Calculated properties

According to DFT (LDA), C₃Ge₂Si₄Sn (P3m1) has a formation energy of 0.10 eV per atom.
At the DFT-PBE level, Sc2TiFeO6 (Amm2) shows a formation energy of -2.79 eV per atom.
According to vdW-DF-cx, O₆Pb₂RuZr (Pmm2) (remark: doubtful: it includes the strain energy of another functional's geometry) has a formation energy of -1.98 eV per atom.
According to DFT (LDA), lead orthosilicate (Pb₂SiO₄) (I4/mmm) has a formation energy of -1.87 eV per atom. As measured, Pb2SiO4 (phase not stated) has a formation enthalpy of -1363.1 kJ/mol, or -2.0182 eV/atom (298 K).